1. Ga3 Ir1 La1 (100) surface (I4mm, #107), t$_{film}$ = 8.6 Å: DFT (PBEsol) (remark: doubtful) DOS within ~0.2 eV of E$_F$ 0.546 states/eV per atom
2. Ba1 Fe1 O6 Os1 (11$\bar{2}$0) surface (P312, #149), t$_{film}$ = 7.6 Å: vdW-DF-C09 DOS within ~0.2 eV of E$_F$ 0.409 states/eV per atom, spin polarisation of the electronic states near the Fermi level 9.75 %, highest spin magnetic moment among all atomic sites 3.829 Bohr magnetons
3. Co2 Ga2 Sn1 (0001) surface (P$\bar{3}$m1, #164), t$_{film}$ = 14.6 Å: r2SCAN+rVV10 DOS within ~0.2 eV of E$_F$ 0.735 states/eV per atom
4. V3Mo (Cmcm), (010) surface, 4.2 Å film: r2SCAN meta-GGA DOS within ~0.2 eV of E$_F$ 1.526 states/eV per atom